Computed values

* ScInSe3 in R3m: r2SCAN+rVV10 B0 37 GPa
* CsAgTe3 in C2/c: DFT (r2SCAN) elastic shear modulus 6 GPa, elastic modulus 16 GPa
* FeZrSbO6 in P312: hybrid DFT (HSE06) largest atom-resolved magnetic moment 4.06 μB, μ_0M_s 0.00 T, lowest energy among non-FM spin configurations, referenced to FM -2 meV per magnetic atom
* Ca24FeRu5O36 in P-3: DFT (r2SCAN) average volume per atom 12.7 A^3/atom
* ordered BiTe0.5S2.5 in Cmcm, scheme: MBD-FI, parts: layers: HSE06 without dispersion (on r2SCAN+rVV10's structures) HSE06 interlayer binding energy without van der Waals correction 9.5 meV/Å^2
* (1 2 2) Ti6InBi surface in Amm2: DFT (r2SCAN) specific surface energy 1.46 J m⁻²
* In7V8WO28 in C2: r2SCAN+U magnetic moment 0.25 μB/atom
* W3Re in Fm-3m, (111) surface: DFT (r2SCAN) work function 4.25 eV
* KNaCdO2 in C2/m: hybrid DFT (HSE06) computed smallest valence-to-conduction band separation at the same k-point 2.51 eV, bandgap calculated with spin–orbit coupling (SOC) 2.51 eV
* DyPd2P2 in I4/mmm, (103) surface: PET-MAD, on structures that it relaxed and DFT didn't (remark: on (103), nearest to Dy and P) CH4 dissociation final-state energy EFS (adjacent fragments, ML potential energies and geometries) 1.14 eV
* Li5Tl2 in R-3m: DFT (r2SCAN) magnetic moment 0.00 μB/atom
* (0001) NiSnO3 surface in R-3: r2SCAN+U ionisation energy 5.98 eV
* Ba2Pd17 in R-3m: DFT (r2SCAN) B0 126 GPa
* hexagonal Laves phase MgIr2: DFT (r2SCAN) elastic shear modulus 65 GPa, elastic modulus 177 GPa
* (1 1 0) NaMnGe2O6 surface in C2/c: r2SCAN+U specific surface energy 0.72 J m⁻²
* RuSi2 in Cmce, He in an interstitial position (He_i): DFT (r2SCAN) (remark: in a cell of 24 atoms) He binding energy (one added atom) -2.08 eV, ΔV on adding one He atom 3.9 Å3
* BaNd2Sc2O7 in P42/mnm: r2SCAN+rVV10 B0 151 GPa
* LiSbF6 in Fm-3m: r2SCAN+rVV10 formation energy -2.75 eV per atom
* AgNb3O8 in Ibam: DD-r2SCANH with spin-orbit coupling energy by which the lowest direct gap exceeds the band gap with the DD-r2SCANH functional 0.00 eV
* Ca3SeO6 in R-3: DFT (r2SCAN) mass density 4.03 g/cm3, signed distance to the hull of all other phases (positive above) 28 meV/atom, cohesive energy 4.93 eV per atom
* CdZn4Se4S in Imm2, Li-on-Zn substitution (LiZn): the study of a defect (r2SCAN, against HSE06's band edges, with one trapped carrier's self-interaction removed) defect formation enthalpy at mid-gap EF under the growth conditions most favourable to the defect 0.09 eV
* (0 1 0) NaNd(SeO4)2 surface in P-1: DFT (r2SCAN) H2O adsorption energy (ΔE_ads) at a cationic metal or metalloid center -1.05 eV, NH3 adsorption energy (ΔE_ads) at a cationic metal or metalloid center -1.10 eV, E_ads(H2O) − E_ads(NH3) on a metal or metalloid ion 0.05 eV
* InSbSe in C2/m, neutral vacancy on the Se sublattice (VSe), Se-rich: r2SCAN+rVV10 energy of formation 1.95 eV
* NaHf2(AsO4)3 in R-3c: r2SCAN+rVV10 elongation of the equilibrium crystal shape 1, ECS flatness 1.11, area fraction of the dominant facet family in the Wulff shape 74 %, weighted surface energy of the Wulff shape 0.94 J m⁻², formation energy E_f of 5 nm NPs -2.192 eV per atom, sphericity of the Wulff shape 0.87